formula & system & method & remark & ¹⁷O quadrupolar coupling constant C_Q [MHz] \\
\hline
amorphous oxide with a metal composition of In:Ga:Zn = 4:2:3 & O atom (bonded to 2 In and 1 Zn; 1.86 Å from the defect) at interstitial H (charge +1; as a hydroxyl; nearest metals Zn at 2.4 Å, Zn at 2.5 Å, Zn at 2.6 Å, In at 2.8 Å and In at 3.6 Å) & HSE06 on r2SCAN geometries & such values missed their lab check; a learned potential made the glass; includes a lasting rearrangement of the glass & 4.39 \\
amorphous oxide of In and Ga in the atomic ratio 1:1 & O atom (bonded to 3 In and 1 Ga at 1.89 to 2.30 Å), undefected host, quenched structure no. 3 & LAK on r2SCAN geometries & such values missed their lab check; a learned potential made the glass & 2.36 \\